Si: silicon with 1 As and 1 B added, and 1 Si removed, in charge state +1, structure cd6ed4
functional: r²SCAN
energy from the start: -0.02 eV